{"formula": "Ta3Ru5B2", "sg": "P4/mbm", "case": "(110) surface, ending in B over TaRu2", "xc": "r2SCAN", "vacuum work function [eV]": 4.5}